First-principles data

Task: estimate the AM05 result for Ti4N4SO in Cm (remark: doubtful: the cell and its end members may not have kept one structure).
Answer: energy of mixing ΔE_mix (reference states: Ti2N2O and Ti2N2S, both in space group Cmc21) 2.789 meV/atom